Computed values

tetragonal Ga-Sn-Bi compound Ga2SnBi2 in I4/mmm was studied in r2SCAN+rVV10, where its plasma frequency along a equals 7.92 eV, its plasma frequency along b equals 7.92 eV, its plasma frequency along c equals 7.07 eV and its highest plasma frequency of any direction equals 7.92 eV.
Within r²SCAN, thallium purple bronze TlMo6O17 is found to have a plasma frequency along a of 2.91 eV, a plasma frequency along b of 2.91 eV and a plasma frequency along c of 0.03 eV.
tetragonal Li-Cd-In compound Li4CdIn3 in P-4m2 was studied in r2SCAN+rVV10, where its plasma frequency along a equals 5.42 eV, its plasma frequency along b equals 5.42 eV, its plasma frequency along c equals 5.38 eV and its highest plasma frequency of any direction equals 5.42 eV.
Within r²SCAN, Ba8Nb7O24 in P-3m1 is found to have a plasma frequency along a of 2.46 eV, a plasma frequency along b of 2.46 eV and a plasma frequency along c of 0.04 eV.
rhombohedral scandium bismuth selenide Sc2BiSe in R-3m was studied in r2SCAN+rVV10, where its plasma frequency along a equals 4.04 eV, its plasma frequency along b equals 4.04 eV, its plasma frequency along c equals 2.92 eV and its highest plasma frequency of any direction equals 4.04 eV.
tetragonal Sn4Se4Br in I4/m was studied in r2SCAN+rVV10, where its plasma frequency along a equals 1.67 eV, its plasma frequency along b equals 1.67 eV, its plasma frequency along c equals 4.67 eV and its highest plasma frequency of any direction equals 4.67 eV.
Within r2SCAN+rVV10, tetragonal Sn4SbTe5 in I4/mmm is found to have a plasma frequency along a of 4.03 eV, a plasma frequency along b of 4.03 eV, a plasma frequency along c of 2.63 eV and a highest plasma frequency of any direction of 4.03 eV.
Within r2SCAN+rVV10, Rb2HgAsI6 in Fm-3m is found to have a plasma frequency along a of 2.79 eV, a plasma frequency along b of 2.79 eV, a plasma frequency along c of 2.79 eV and a highest plasma frequency of any direction of 2.79 eV.
Within r2SCAN+rVV10, cubic cesium mercury aluminum bromide Cs2HgAlBr6 in Fm-3m is found to have a plasma frequency along a of 2.06 eV, a plasma frequency along b of 2.06 eV, a plasma frequency along c of 2.06 eV and a highest plasma frequency of any direction of 2.06 eV.
monoclinic mercury indium telluride Hg4In5Te in C2/m was studied in r2SCAN+rVV10, where its plasma frequency along a equals 6.56 eV, its plasma frequency along b equals 6.50 eV, its plasma frequency along c equals 5.40 eV and its highest plasma frequency of any direction equals 6.56 eV.
Within r2SCAN+rVV10, orthorhombic yttrium palladium selenide Y2PdSe in Cmcm is found to have a plasma frequency along a of 3.63 eV, a plasma frequency along b of 1.75 eV, a plasma frequency along c of 3.42 eV and a highest plasma frequency of any direction of 3.63 eV.
Within r²SCAN, rhombohedral potassium copper arsenide KCu4As2 in R-3m is found to have a plasma frequency along a of 4.82 eV, a plasma frequency along b of 4.82 eV and a plasma frequency along c of 0.43 eV.